First-principles data

compound	symmetry	system	theory	remark	result
an extra Ru atom in amorphous ZrO2	-	charge 0, mean over cells' lowest sites	PBEsol on r2SCAN geometries	not checked against measurements; a learned potential made the glass	incorporation energy with respect to bulk Ru 2.92 eV; solution energy relative to a free ruthenium atom -4.85 eV
the gas-phase dissociative electron attachment e⁻ + MoCl4(OMe) → MoCl4⁻ + OCH3	-	-	ωB97M-V//ωB97X-D3(BJ)	not checked against measurements	0 K thermochemical limit for the reaction -0.81 eV
IGZO	P2/m	vacancy–vacancy complex (V$_{Ga}$–V$_{O}$), with its cations ordered, on the O site with 2 Ga + 2 Zn neighbours at a mean 1.99 Å, net spin 1 μB at charge +2 and 2 μB at charge +1, in a metastable form at charge +2	HISS	may be a broken-symmetry spin state; one charge is never the lowest (negative U); such values missed their lab check	E$_{em}$^vert (e⁻ capture, initial q = +2) 1.84 eV; Franck-Condon photoionization energy for hole release from charge +2 2.20 eV
CF$_{2}$CO on Ru(0001)	-	-	r2SCAN+rVV10//rev-vdW-DF2	the same calculation in rev-vdW-DF2 missed its lab check on binding energies	G$_{ads}$ (harmonic), 10 Pa, 200 °C -2.35 eV; G$_{ads}$ (harmonic), 10 Pa, 300 °C -2.06 eV; G$_{ads}$ (harmonic), 10 Pa, 400 °C -1.77 eV